Simulation summary

Si(100)-(2×1), with one H on each dimer atom, etch step H2O2(g) → H2O (near the surface, with no covalent bond to it) + O (on its neighbour Si and a further Si), with the surface's Si-Si parted (the first reaction of H2O2 near the Si-Si back bond of (*Si)2(*SiH)SiH), 1.18 nm² cell; HSE06-D3(BJ)//r²SCAN+rVV10 (remark: r2SCAN+rVV10 missed its lab check on barriers; another bond may react more easily); activation energy from the adsorbed state 1.13 eV; TS energy relative to separated reactants 0.87 eV; E_a,rev 5.67 eV; max_(i<j) (E_j − E_i) along the reaction path 1.13 eV
amorphous SiO2 with 4.1 OH per nm², reaction O-H* + SiMe3Cl → O-SiMe2Cl* + CH4 (first ligand exchange), 1.45 nm² cell; rev-vdW-DF2//r²SCAN+rVV10 (remark: r2SCAN+rVV10 missed its lab check on barriers; one patch of a glass that a learned potential made); activation energy from the adsorbed state 2.01 eV; transition state energy with respect to the isolated reactants 1.19 eV; reverse reaction barrier relative to the adsorbed product state 3.00 eV; overall activation energy, largest rise from any state to a later one, with desorption included 2.01 eV